Relaxed structures from a DFT study of randomly placed Ni atoms on Co sites in CoSi2 (Fm-3m); 5.8 per 100 lattice sites, or 17% of the Co sites

They can include metastable forms, forms that only their symmetry keeps from distorting, and reference structures, such as a clean host or a free molecule. Many lattices were held, and may come from another functional. Learned potentials proposed many of the starting structures, and made any amorphous part.

A periodic cell (57 Co, 12 Ni and 138 Si atoms), relaxed in PBEsol with the lattice free:
207
Lattice="5.3232 -8.0032 8.0108 -10.6176 -7.986 -2.6721 7.9397 -7.9761 -10.6237" pbc="T T T"
Si -1.328 -14.653 -11.982
Co -0.022 -15.96 -10.624
Ni -2.68 -13.305 -10.642
Co 2.646 -13.313 -10.62
Ni 5.288 -10.632 -10.618
Co 7.931 -7.976 -10.618
Si -1.349 -17.305 -9.299
Si 1.282 -17.308 -9.314
Si -3.985 -14.652 -9.307
Si -1.332 -14.643 -9.295
Si 1.304 -14.629 -9.313
Si 3.964 -14.623 -9.291
Si -1.318 -11.975 -9.297
Si 1.309 -11.967 -9.297
Si 3.958 -11.991 -9.278
Si 6.626 -11.987 -9.273
Si 3.932 -9.3 -9.297
Si 6.644 -9.317 -9.289
Co -0.015 -18.623 -7.961
Ni 2.643 -15.975 -7.956
Co -2.682 -15.949 -7.963
Ni -5.319 -13.316 -7.98
Co -0.012 -13.316 -7.963
Co 5.291 -13.321 -7.968
Co -2.671 -10.662 -7.979
Co 2.648 -10.638 -7.972
Co 7.934 -10.639 -7.959
Ni 5.292 -7.973 -7.967
Si -1.362 -17.314 -6.654
Si -1.329 -14.642 -6.656
Si -1.32 -11.956 -6.656
Si -3.997 -9.299 -6.66
Si -1.341 -9.317 -6.655
Si 1.307 -19.968 -6.637
Si 1.32 -17.334 -6.632
Si 3.99 -17.313 -6.598
Si -3.994 -14.644 -6.638
Si 1.325 -14.611 -6.636
Si 4 -14.637 -6.604
Si 6.632 -14.641 -6.62
Si -6.671 -11.952 -6.642
Si -3.989 -11.955 -6.649
Si 1.331 -11.971 -6.638
Si 3.967 -11.98 -6.63
Si 6.626 -11.999 -6.623
Si 9.267 -11.967 -6.622
Si 1.303 -9.308 -6.641
Si 3.955 -9.336 -6.621
Si 6.628 -9.331 -6.613
Si 3.926 -6.649 -6.643
Co 2.64 -18.629 -5.297
Ni -0.005 -15.973 -5.307
Co 5.304 -15.974 -5.289
Ni -2.666 -13.312 -5.306
Co 2.645 -13.321 -5.305
Co 7.958 -13.316 -5.293
Co -5.307 -10.659 -5.322
Co -0.014 -10.649 -5.307
Co 5.296 -10.647 -5.301
Co -2.667 -7.981 -5.319
Co 2.649 -7.981 -5.306
Si 1.313 -19.959 -3.991
Si 3.977 -19.952 -3.976
Si -1.324 -17.334 -3.959
Si 3.985 -17.309 -3.951
Si 9.271 -17.3 -3.968
Si 6.641 -14.655 -3.954
Si 3.981 -14.637 -3.954
Si 9.275 -14.637 -3.964
Si 11.936 -14.65 -3.965
Si -6.647 -11.981 -3.985
Si -4.015 -11.967 -3.975
Si -1.305 -11.976 -3.983
Si 1.332 -11.968 -3.982
Si 3.981 -11.999 -3.972
Si 6.626 -11.985 -3.971
Si 9.286 -11.99 -3.963
Si -9.287 -9.318 -3.994
Si -6.649 -9.311 -3.998
Si -3.999 -9.302 -4.013
Si -1.328 -9.289 -4.011
Si 1.323 -9.321 -3.982
Si 3.952 -9.334 -3.985
Si 6.635 -9.348 -3.98
Si 1.294 -6.65 -3.983
Si 3.938 -6.66 -3.973
Si -3.994 -6.63 -3.998
Si -1.336 -6.647 -3.991
Si 1.314 -3.994 -3.977
Si 6.636 -19.987 -3.946
Si 1.331 -17.309 -3.945
Si 6.619 -17.306 -3.946
Si -3.987 -14.649 -3.943
Si -1.325 -14.646 -3.95
Si 1.346 -14.63 -3.947
Co -2.655 -15.98 -2.66
Co -5.305 -13.312 -2.656
Co -0.015 -13.306 -2.653
Co -7.968 -10.649 -2.665
Co -5.304 -7.987 -2.666
Co 2.652 -5.327 -2.657
Co 5.298 -18.654 -2.625
Co 0.001 -18.649 -2.632
Co 2.645 -15.976 -2.634
Co 7.964 -15.986 -2.618
Co 5.313 -13.313 -2.625
Co 10.611 -13.319 -2.619
Co 2.658 -10.65 -2.633
Ni -2.657 -10.647 -2.649
Co 7.954 -10.644 -2.632
Co -0.014 -7.993 -2.643
Ni 5.301 -7.983 -2.637
Co -2.656 -5.316 -2.649
Si -3.989 -6.65 -1.351
Si 1.321 -19.944 -1.306
Si -1.326 -17.301 -1.303
Si 1.333 -17.309 -1.294
Si 3.967 -17.308 -1.297
Si 6.623 -17.323 -1.293
Si -1.324 -14.663 -1.305
Si 3.98 -14.656 -1.298
Si 6.623 -14.653 -1.294
Si -3.978 -14.644 -1.306
Si 1.314 -14.636 -1.303
Si 9.265 -14.635 -1.313
Si 11.932 -14.639 -1.324
Si -6.646 -11.973 -1.324
Si -4 -12.006 -1.299
Si -1.333 -12.012 -1.316
Si 1.339 -12.003 -1.331
Si 3.969 -12.001 -1.32
Si 6.659 -12.015 -1.312
Si 9.279 -11.98 -1.303
Si -9.288 -9.318 -1.335
Si -6.643 -9.322 -1.339
Si -4.023 -9.316 -1.338
Si -1.317 -9.315 -1.337
Si 1.336 -9.299 -1.332
Si 3.965 -9.327 -1.308
Si 6.654 -9.324 -1.305
Si 1.328 -6.657 -1.32
Si -6.639 -6.649 -1.344
Si -1.323 -6.633 -1.336
Si 3.951 -6.628 -1.291
Si -3.998 -3.995 -1.337
Si -1.311 -4.002 -1.335
Si 1.322 -3.99 -1.325
Co 0 -15.977 0.026
Co 5.302 -15.983 0.033
Co -2.648 -13.307 0.012
Co 2.649 -13.306 0.022
Co 7.966 -13.321 0.044
Ni -0.006 -10.652 0.007
Ni 5.316 -10.653 0.024
Co -5.3 -10.643 0.005
Ni -2.654 -8.005 0.005
Co 2.661 -7.996 0.015
Co -0.004 -5.328 0.007
Si -3.967 -14.661 1.344
Si -6.628 -11.992 1.333
Si -3.987 -11.988 1.348
Si -3.98 -9.36 1.347
Si -1.295 -6.66 1.349
Si 1.337 -6.649 1.34
Si 1.336 -4.003 1.343
Si -1.316 -17.319 1.361
Si 1.332 -14.653 1.358
Si 6.625 -14.666 1.371
Si -1.331 -14.646 1.358
Si 3.97 -14.646 1.357
Si -1.334 -12.01 1.371
Si 1.327 -11.993 1.361
Si 3.979 -12.007 1.364
Si 6.644 -11.999 1.379
Si 9.279 -11.976 1.359
Si -1.318 -9.324 1.374
Si 1.352 -9.318 1.352
Si 3.977 -9.306 1.369
Si 6.666 -9.317 1.378
Si 3.993 -6.66 1.357
Co -2.646 -15.983 2.686
Co -5.301 -13.322 2.669
Co 0.004 -13.311 2.684
Co 5.308 -13.316 2.689
Co 2.658 -10.66 2.671
Co 7.966 -10.658 2.695
Co -2.643 -10.648 2.672
Co 0.009 -8.001 2.663
Co 5.32 -8.001 2.681
Co 2.66 -5.328 2.679
Si -3.98 -14.652 4.005
Si -1.313 -14.658 4.015
Si -3.967 -11.999 3.998
Si -1.326 -11.983 4.023
Si 1.342 -11.993 4.017
Si 3.981 -11.981 4.02
Si -1.298 -9.337 4.022
Si 1.333 -9.326 4.006
Si 3.994 -9.338 4.01
Si 6.64 -9.325 4.031
Si 1.345 -6.675 4
Si 3.985 -6.663 4.006
Co -2.649 -13.324 5.34
Co 2.664 -8.006 5.341
Co 0.018 -10.666 5.351
Co 5.314 -10.658 5.356
Si 4.004 -9.309 6.661

A periodic cell (57 Co, 12 Ni and 138 Si atoms), relaxed in PBEsol with the lattice free:
207
Lattice="7.9962 8.0006 -5.3169 -10.6422 7.9828 -2.6561 0.0002 7.9742 13.2532" pbc="T T T"
Si -3.994 14.63 -6.631
Si -1.311 14.641 -6.621
Co 0.006 10.663 -5.334
Co -2.656 13.312 -5.325
Si 3.992 6.654 -3.984
Si -3.973 9.322 -3.986
Si -1.319 9.331 -4.003
Si 1.326 9.334 -3.998
Si 3.98 9.314 -3.971
Si 6.662 9.326 -3.961
Si -6.645 11.983 -3.986
Si -3.98 11.981 -3.983
Si -1.327 11.984 -3.994
Si 1.34 11.99 -4.01
Si 3.993 12.002 -3.973
Si -3.985 14.64 -3.985
Si -1.322 14.637 -3.987
Si 1.337 14.644 -3.995
Co 2.668 5.328 -2.659
Co -5.31 7.986 -2.657
Co 0.002 8.004 -2.657
Co 5.337 7.997 -2.673
Co -7.978 10.639 -2.663
Co -2.651 10.654 -2.654
Co 2.674 10.662 -2.667
Co -5.317 13.313 -2.663
Co 0.011 13.309 -2.663
Co -2.651 15.97 -2.662
Si -1.308 6.645 -1.365
Si -4.004 9.336 -1.35
Si -1.321 9.33 -1.368
Si 1.366 9.316 -1.366
Si -1.333 12.004 -1.356
Si 1.354 11.998 -1.357
Si 1.334 14.657 -1.358
Si -3.995 4 -1.347
Si -1.316 4.004 -1.347
Si 1.341 4.008 -1.332
Si -3.996 6.648 -1.349
Si -6.644 6.652 -1.323
Si 1.338 6.656 -1.344
Si 4.004 6.668 -1.34
Si -9.289 9.327 -1.309
Si -6.65 9.31 -1.323
Si 4.01 9.323 -1.332
Si 6.668 9.314 -1.328
Si -6.65 11.98 -1.336
Si -3.992 11.991 -1.329
Si 4.003 11.988 -1.335
Si -3.979 14.638 -1.333
Si -1.319 14.65 -1.338
Si -3.978 17.3 -1.334
Si -1.317 17.303 -1.34
Ni -0.003 0.005 0.003
Ni -2.661 2.657 0.004
Co -5.304 5.321 -0.008
Co -0.006 5.328 -0.007
Co -7.986 7.976 -0.003
Ni -2.648 7.994 -0.011
Co 2.664 7.994 -0.011
Co -5.319 10.647 -0.01
Ni 0.011 10.646 -0.005
Co 5.341 10.663 -0.014
Co -2.642 13.309 -0.003
Co 2.661 13.318 -0.004
Co -5.312 15.971 -0.01
Co 0.016 15.978 -0.007
Co -2.647 18.653 -0.022
Si -1.318 4.001 1.331
Si 1.338 3.99 1.313
Si -4.005 6.647 1.324
Si -1.333 6.628 1.307
Si 1.359 6.632 1.285
Si 4.001 6.657 1.313
Si -9.322 9.299 1.332
Si -6.662 9.313 1.32
Si -4.016 9.333 1.325
Si -1.33 9.321 1.319
Si 1.368 9.308 1.312
Si 4.018 9.321 1.307
Si -9.299 11.943 1.297
Si -6.65 11.967 1.317
Si -3.991 11.981 1.318
Si -1.347 11.991 1.319
Si 1.367 11.978 1.313
Si 4.003 11.97 1.322
Si 6.656 11.976 1.323
Si -6.614 14.617 1.292
Si -3.982 14.641 1.318
Si 4.001 14.618 1.308
Si -1.34 14.671 1.3
Si 1.334 14.656 1.29
Si -3.97 17.311 1.301
Si -1.328 17.323 1.305
Si 1.328 17.335 1.292
Si -1.31 19.973 1.307
Co -0.004 2.656 2.643
Co 2.658 5.328 2.65
Co -5.316 7.985 2.643
Ni -0.001 7.979 2.647
Co -7.992 10.646 2.648
Co -2.638 10.636 2.633
Co 2.657 10.643 2.641
Co -5.317 13.304 2.643
Ni 0.013 13.313 2.635
Co 5.333 13.326 2.633
Co -2.65 15.979 2.641
Ni 2.679 15.975 2.633
Co 0.02 18.642 2.637
Co -2.643 21.301 2.646
Co -2.654 5.331 2.651
Si -4.003 9.329 3.95
Si 4.02 9.336 3.95
Si -3.998 17.285 3.947
Si -1.304 17.298 3.94
Si -3.995 19.968 3.941
Si -1.301 19.971 3.948
Si -1.342 3.963 3.965
Si -4.029 6.628 3.962
Si -1.349 6.638 3.964
Si 1.352 6.639 3.952
Si -6.664 9.311 3.966
Si -1.338 9.335 3.984
Si 1.343 9.337 3.968
Si -9.299 11.96 3.985
Si -6.641 11.965 3.971
Si -3.989 11.97 3.964
Si -1.332 11.97 3.982
Si 1.349 11.968 3.991
Si 4.008 11.982 3.959
Si 6.661 11.991 3.97
Si -6.628 14.623 3.973
Si -3.984 14.637 3.963
Si -1.34 14.65 3.976
Si 1.345 14.645 3.982
Si 4.024 14.632 3.991
Si 6.671 14.649 3.973
Si -6.638 17.313 3.965
Si 1.341 17.329 3.972
Ni 0.004 5.332 5.288
Ni -2.661 7.971 5.3
Ni 2.664 7.979 5.283
Co -5.312 10.632 5.298
Co 0.006 10.633 5.288
Co 5.328 10.648 5.292
Co -7.977 13.312 5.291
Co -2.648 13.304 5.283
Co 2.664 13.315 5.283
Co -5.325 15.974 5.287
Co 0.019 15.971 5.269
Co 5.333 15.979 5.298
Ni -2.651 18.629 5.281
Co 2.68 18.64 5.283
Co 0.007 21.31 5.28
Si 1.347 6.647 6.644
Si -3.992 9.332 6.623
Si -1.31 9.329 6.642
Si 1.328 9.333 6.635
Si -6.649 11.975 6.618
Si -3.984 11.987 6.615
Si -1.326 11.975 6.627
Si 1.337 11.981 6.623
Si 3.985 11.984 6.618
Si -9.324 14.615 6.62
Si -6.632 14.627 6.607
Si -3.979 14.632 6.608
Si -1.312 14.633 6.611
Si 1.333 14.641 6.628
Si 3.993 14.631 6.625
Si 6.639 14.627 6.609
Si -6.641 17.31 6.614
Si -3.993 17.282 6.618
Si -1.301 17.281 6.612
Si 1.344 17.303 6.609
Si 3.978 17.292 6.609
Si -4 19.96 6.627
Si -1.306 19.977 6.612
Si 1.345 19.974 6.602
Si -1.327 6.645 6.661
Co 0.012 7.973 7.941
Co -2.664 10.631 7.945
Co 2.666 10.638 7.949
Co -5.318 13.313 7.939
Co 0.007 13.303 7.948
Co 5.335 13.303 7.943
Co -2.647 15.974 7.926
Co 2.67 15.973 7.944
Co -5.31 18.621 7.939
Ni -7.979 15.963 7.953
Si -3.974 9.32 9.292
Si -1.329 9.303 9.273
Si 1.319 9.324 9.262
Si -6.638 11.979 9.274
Si -3.987 11.98 9.261
Si -1.324 11.964 9.266
Si 1.329 11.972 9.279
Si 3.994 11.977 9.268
Si -9.312 14.615 9.278
Si -6.626 14.618 9.292
Si -3.967 14.636 9.255
Si -1.325 14.638 9.26
Si 1.335 14.643 9.27
Si -6.616 17.308 9.284
Co 0.002 10.626 10.611
Co -2.653 13.3 10.595
Si -1.337 9.306 11.906
Si 1.338 9.333 11.932

A periodic cell (57 Co, 12 Ni and 138 Si atoms), relaxed in PBEsol with the lattice free:
207
Lattice="10.6456 -2.6709 7.9707 2.6573 13.3086 -0.0097 -5.3291 2.655 13.2877" pbc="T T T"
Ni 0.003 0.005 0.001
Si 1.338 1.321 1.338
Si 1.325 4.024 1.332
Si 1.34 6.669 1.329
Si 1.343 9.311 1.315
Si 4.011 11.944 1.323
Co 2.649 0.007 2.642
Co 2.668 10.647 2.64
Ni -0.002 2.656 2.652
Co 2.654 5.312 2.656
Co 5.326 7.977 2.655
Si -1.344 1.312 4.003
Si 1.341 1.309 4.009
Si 3.994 1.326 3.989
Si 1.342 4.004 4.009
Si 3.996 3.987 3.99
Si 3.988 6.649 3.983
Si 6.655 6.644 3.969
Si 1.328 6.663 3.972
Si 1.342 9.316 3.97
Si 3.99 9.308 3.978
Si 6.654 9.314 3.983
Si 1.335 11.958 3.983
Si 3.994 11.972 3.98
Si 6.64 11.982 3.972
Co 5.32 -0.004 5.314
Co 2.652 2.653 5.312
Co 7.984 2.66 5.309
Co 0.001 5.32 5.314
Co 5.325 5.32 5.312
Co 2.658 7.984 5.314
Co 7.981 7.977 5.31
Co -0.007 10.636 5.312
Co 5.316 10.644 5.309
Co 2.653 13.308 5.303
Si 6.64 -1.34 6.645
Si -1.341 1.323 6.647
Si 3.984 1.323 6.645
Si 6.655 1.317 6.641
Si 9.304 1.322 6.642
Si 3.978 3.989 6.631
Si 6.638 3.97 6.612
Si 9.326 3.967 6.639
Si -1.339 6.64 6.62
Si 1.344 6.635 6.625
Si 3.991 6.65 6.636
Si 6.638 6.665 6.613
Si 9.325 6.662 6.616
Si 1.346 9.33 6.618
Si 4 9.309 6.642
Si 6.646 9.315 6.625
Si 9.303 9.323 6.63
Si 1.326 11.979 6.628
Si 3.978 11.971 6.627
Si 6.646 11.978 6.632
Si 1.326 1.325 6.652
Si -1.326 3.983 6.651
Si 1.322 3.977 6.655
Co 2.652 -0.009 7.982
Co 7.99 -0.016 7.977
Co 10.644 2.647 7.977
Co -0.011 2.65 7.985
Co 5.323 2.663 7.963
Co 2.651 5.321 7.973
Ni 7.984 5.318 7.968
Ni -0.006 7.982 7.964
Co 5.333 7.969 7.985
Co 10.638 7.98 7.961
Co 2.652 10.641 7.98
Co 7.972 10.64 7.973
Co -0.009 13.301 7.978
Si 6.648 -1.335 9.306
Si 9.283 -1.349 9.301
Si -1.356 1.347 9.299
Si 1.341 1.345 9.295
Si 3.996 1.33 9.29
Si 6.64 1.308 9.288
Si 9.289 1.337 9.29
Si 6.658 3.947 9.282
Si -1.35 3.992 9.292
Si 1.314 3.989 9.307
Si 3.963 3.969 9.271
Si 9.332 3.967 9.311
Si -1.351 6.632 9.302
Si 1.327 6.627 9.313
Si 6.644 6.644 9.282
Si 3.967 6.653 9.282
Si 9.347 6.653 9.287
Si -1.36 9.306 9.301
Si 1.342 9.301 9.294
Si 3.979 9.291 9.278
Si 6.65 9.322 9.271
Si 9.326 9.326 9.277
Si 11.97 9.282 9.298
Si -1.369 11.997 9.286
Si 1.315 11.976 9.269
Si 3.991 11.97 9.267
Si 6.665 11.996 9.278
Co 5.316 -0.007 10.636
Co -2.67 2.658 10.64
Co 2.661 2.658 10.631
Co 7.976 2.656 10.626
Co -0.019 5.326 10.631
Ni 5.33 5.307 10.617
Co 10.634 5.324 10.617
Co -2.665 7.983 10.622
Co 2.651 7.981 10.619
Ni 7.977 7.973 10.616
Ni -0.007 10.637 10.618
Ni 5.318 10.64 10.622
Co 10.651 10.628 10.616
Ni 2.657 13.294 10.62
Si 3.976 1.31 11.945
Si 6.664 1.302 11.941
Si -4.002 3.987 11.926
Si -1.321 3.983 11.948
Si 3.97 3.984 11.941
Si 3.97 6.661 11.95
Si 9.315 11.96 11.944
Si -1.332 14.62 11.938
Si -1.344 1.336 11.97
Si 1.333 1.349 11.97
Si 9.307 1.336 11.964
Si 1.321 3.997 11.956
Si 6.678 3.973 11.953
Si 9.325 3.985 11.956
Si 1.329 6.638 11.965
Si 6.654 6.644 11.975
Si 9.326 6.628 11.97
Si -1.338 6.657 11.953
Si -1.35 9.297 11.973
Si 1.327 9.281 11.975
Si 3.97 9.293 11.964
Si 6.65 9.309 11.971
Si 9.339 9.313 11.959
Si -1.361 11.977 11.961
Si 1.315 11.968 11.971
Si 3.992 11.969 11.976
Si 6.668 11.984 11.968
Co 7.989 -0.01 13.276
Co -0.009 2.656 13.281
Ni 5.319 2.655 13.282
Ni -2.682 5.315 13.292
Co 2.682 5.31 13.279
Co 7.966 5.313 13.283
Co -0.013 7.972 13.282
Co 5.324 7.975 13.266
Co -2.662 10.639 13.278
Co 2.651 10.646 13.264
Co 7.98 10.625 13.265
Co -0.004 13.296 13.266
Co 5.308 13.301 13.267
Si 1.321 1.324 14.623
Si 3.97 1.301 14.617
Si 6.67 1.297 14.615
Si -1.315 3.967 14.625
Si 1.328 3.985 14.609
Si 3.965 3.979 14.618
Si 6.665 3.985 14.615
Si 1.33 6.639 14.602
Si -1.321 6.662 14.628
Si 3.982 6.671 14.596
Si 6.652 6.669 14.611
Si 9.295 6.656 14.597
Si -1.339 9.306 14.624
Si 1.328 9.308 14.61
Si 3.984 9.316 14.601
Si 6.652 9.307 14.624
Si 9.306 9.305 14.613
Si -1.325 11.96 14.614
Si 1.325 11.966 14.619
Si 3.982 11.974 14.618
Si 6.645 11.958 14.6
Si 9.314 11.954 14.597
Si 1.326 14.625 14.613
Co 5.32 -0.007 15.924
Co 2.668 2.655 15.94
Co 7.972 2.66 15.929
Co -0.01 5.312 15.932
Ni 5.313 5.31 15.942
Co 2.661 7.973 15.929
Co 5.314 10.637 15.933
Co 2.652 13.304 15.943
Co 7.978 7.964 15.954
Si 1.333 1.327 17.277
Si 3.989 1.311 17.269
Si 6.651 1.314 17.259
Si 1.318 3.981 17.266
Si 3.972 3.965 17.298
Si 6.654 3.965 17.286
Si 1.318 6.643 17.257
Si 3.963 6.656 17.275
Si 6.644 6.656 17.292
Si 3.983 9.313 17.26
Si 6.631 9.308 17.274
Si 3.981 11.969 17.269
Si 6.648 11.972 17.256
Si 9.293 11.976 17.255
Co 5.324 2.649 18.605
Co 5.302 7.964 18.6
Co 7.972 10.639 18.6
Co 5.318 13.297 18.597
Si 3.968 1.333 19.908
Si 6.635 4.007 19.915
Si 6.641 6.642 19.934
Si 6.64 9.296 19.924
Si 6.625 11.949 19.911
